According to GW (G0W0 from PBE), ZrSiO4 (space group Cmmm) has a calculated minimum direct band gap of 3.115 eV.
At the r²SCANh level, Sr2HfPbO6 (space group P4/m) shows a calculated minimum direct band gap of 2.666 eV.
At the HSEsol level, Mg4TiSnO8 (space group F-43m) shows a calculated minimum direct band gap of 4.657 eV.
According to LDA (VWN), AuBiCl$_4$ (space group No. 12) has a calculated minimum direct band gap of 0.944 eV.
At the HSE06@PBE level, LiO$_6$SbZr$_2$ (space group No. 12) shows a calculated minimum direct band gap of 3.760 eV.
At the DFT (r2SCAN) level, Ba$_2$NbO$_6$Sc (space group No. 123) (on the lattice of ScPb2NbO6) shows a calculated minimum direct band gap of 0.998 eV.
According to rev-vdW-DF2, a sheet of GeSb$_2$Te$_4$ has a calculated minimum direct band gap of 0.574 eV.
At the HSE06@PBE level, Sn2S3Se (space group Pmc21) (-2% uniaxial strain along [010]) shows a calculated minimum direct band gap of 1.472 eV.